trigonal AlO6SbTe (space group P312), (0001) facet
functional: r2SCAN+D4
γ_surf: 0.75 J/m^2

monoclinic Al2MgN4Sn (space group Pc)
functional: HSE06
computed min. direct gap: 3.49 eV
computed band gap with SOC: 3.49 eV

trigonal Ba10O26P6 (space group P-3)
functional: r2SCAN
volume per atom: 16.4 A^3/atom

monoclinic GeHf (space group P21/m)
functional: r2SCAN
E_f: -0.68 eV per atom

tetragonal Al2As2BeTe2Zn (space group P-421m), start: r²SCAN
functional: G0W0 from r2SCAN
smallest vertical quasi-particle gap at the G₀W₀ level with an r²SCAN reference: 2.75 eV
Eg,dir − Eg (G0W0 on r2SCAN): 0.00 eV

orthorhombic Ac3P2S (space group Immm)
functional: r2SCAN+rVV10
volume per atom: 30.1 A^3/atom

trigonal B8Hf5Li2 (space group P-3m1)
functional: PBEsol
incompressibility: 97 GPa

monoclinic Be2N3P (space group Cc)
functional: r2SCAN
volume per atom: 7.8 A^3/atom

tetragonal NbNi5Sb2Zn2 (space group I4/mmm)
functional: r2SCAN
modulus of rigidity (G): 35 GPa
modulus of elasticity: 95 GPa

double perovskite Sr2AlTaO6 (space group Fm-3m)
functional: r2SCAN
DOS effective mass of electrons mde: 2.59 mₑ
m*_DOS,h: 5.12 mₑ
minimum CB to CB+1 separation ΔE_min around the CBM: 0.00 eV
electron effective mass in the lightest direction: 1.01 mₑ
heaviest principal electron mass: 1.01 mₑ
magnitude of the exchange splitting of the conduction band edge: 0.00 eV

orthorhombic NTa3Zn (space group Cmcm)
functional: HSE06
computed energy gap: 0.00 eV

cubic Cl6HfTl2 (space group Fm-3m)
functional: r2SCAN+rVV10
theoretical density: 5.49 g/cm^3
energy above the convex hull of competing phases: -91 meV/atom
atomisation energy per atom: 3.98 eV per atom
observed: density 5.25 g/cm³

rhombohedral C7GeSi6 (space group R3)
functional: r2SCAN
incompressibility: 222 GPa

rhombohedral Ga2GeSe2Si (space group R-3m)
functional: HSE06
computed min. direct gap: 1.21 eV
computed band gap with SOC: 1.10 eV

Sr15LaTa7TcO24N8 (space group P1)
functional: r2SCANh
remark: the magnetic order is undecided
maximum magnetic moment on an individual atom: 1.60 μ_B
saturation magnetisation μ_0M_s: 0.04 T

tetragonal BaMg16Te32Zn15 (space group P-42m)
functional: HSEsol
net magnetization: 0.00 μB/atom